compound; symmetry; case; method; remark; result
Ru3Si2; P-6m2; -; DFT-PBEsol; -; density of electronic states g(E) within roughly 0.2 eV on either side of the Fermi level 1.013 states/eV per atom
WTiCN; R3m; -; DFT-PBEsol; -; "density of electronic states g(E) within roughly 0.2 eV on either side of the Fermi level 0.332 states/eV per atom; average Fermi velocity 6.294 10⁵ m/s"
cubic vanadium(IV) carbide; -; -; DFT-PBE; -; "density of electronic states g(E) within roughly 0.2 eV on either side of the Fermi level 0.573 states/eV per atom; average Fermi velocity 4.611 10⁵ m/s"
GaIrCu₂; Fm3̄m; P = 10 GPa; TPSS; -; "density of electronic states g(E) within roughly 0.2 eV on either side of the Fermi level 0.423 states/eV per atom; average Fermi velocity 7.141 10⁵ m/s"
InPdAu; P6₃/mmc; same cell size and shape as AuCuIn; DFT (LDA); -; density of electronic states g(E) within roughly 0.2 eV on either side of the Fermi level 0.309 states/eV per atom
Mo₂ReTaP₄; Pmm2; ε_biax = +2% in the (001) plane; AM05; -; density of electronic states g(E) within roughly 0.2 eV on either side of the Fermi level 0.433 states/eV per atom
ordered Ti₀.₅Hf₀.₅WSi₂; Pmm2; ε_biax = +2.4% in the (001) plane; r²SCAN+rVV10; -; density of electronic states g(E) within roughly 0.2 eV on either side of the Fermi level 0.386 states/eV per atom
GaAuCu₂; Fm3̄m; -; DFT-PBE; -; "density of electronic states g(E) within roughly 0.2 eV on either side of the Fermi level 0.269 states/eV per atom; average Fermi velocity 11.97 10⁵ m/s"
Ni₃PtSi₄; Pm; -; DFT-PBEsol; -; density of electronic states g(E) within roughly 0.2 eV on either side of the Fermi level 0.275 states/eV per atom
Bi₂Ga₃Au₃; Pmm2; -; revTPSS; -; density of electronic states g(E) within roughly 0.2 eV on either side of the Fermi level 0.438 states/eV per atom
SnTa₃S₈; -; nanosheet, same cell size and shape as Ti₃SnS₈; DFT-r2SCAN; doubtful; density of electronic states g(E) within roughly 0.2 eV on either side of the Fermi level 0.497 states/eV per atom
FeCoB; Ima2; +1.5% biaxial strain in the (001) plane, other dimensions held; DFT (LDA); doubtful; density of electronic states g(E) within roughly 0.2 eV on either side of the Fermi level 0.777 states/eV per atom
FeCo2Ni; P2/m; on the lattice of FeCo2Pd; optB86b-vdW; -; "density of electronic states g(E) within roughly 0.2 eV on either side of the Fermi level 1.006 states/eV per atom; average Fermi velocity 2.718 10⁵ m/s; spin polarisation near the Fermi level -67.58 %; largest local magnetic moment (spin contribution) 2.698 Bohr magnetons"
Sn₂Ag₃Ni₃; Pm; -; DFT-PBE; -; density of electronic states g(E) within roughly 0.2 eV on either side of the Fermi level 0.725 states/eV per atom
Hg₃ScC; Pm3̄m; -; LDA (VWN); -; density of electronic states g(E) within roughly 0.2 eV on either side of the Fermi level 0.556 states/eV per atom
Sn₂CdAg₅; Pmm2; +1% axial strain in the [100] direction; DFT-r2SCAN; -; density of electronic states g(E) within roughly 0.2 eV on either side of the Fermi level 0.230 states/eV per atom